Compound	Space group	Method	Result
V3Cr	Immm	GGA-PBEsol	density of states within about 0.2 eV of the Fermi level 1.226 states/eV per atom; mean Fermi velocity 3.376 10⁵ m/s
C49 zirconium disilicide	-	r²SCAN+rVV10	density of states within about 0.2 eV of the Fermi level 0.219 states/eV per atom